RuCp2 adsorbed on bare α-quartz SiO2(0001), closed by siloxane bridges, molecular adsorption, coverage 0.70 nm⁻² by r2SCAN+rVV10 → minimum nonbonded H(ads)···O(surf) distance 2.59 angstrom